Computed values

dititanium nitride [P-31m, No. 162] was studied in WC, where its density of states N(E) averaged over approximately EF ± 0.2 eV equals 0.854 states/eV per atom.
Ga3GeSe2 [Immm, No. 71] was studied in GGA-PBEsol, where its density of states N(E) averaged over approximately EF ± 0.2 eV equals 0.228 states/eV per atom, its GH equals 39.04 GPa, its Young's modulus (Voigt–Reuss–Hill average) equals 98.16 GPa, its νH equals 0.257, its polycrystalline longitudinal elastic wave velocity vl equals 4.377 km/s and its transverse sound velocity vt of the polycrystalline aggregate equals 2.503 km/s.